Simulation summary

ScHfTi2N4 in R3m
functional: r2SCAN, for the best-conducting or the mean polarisation
remark: above a zero of ε1 at 2.25 eV that is too damped to count
lowest plasmon energy (best-conducting or mean polarization): 14.98 eV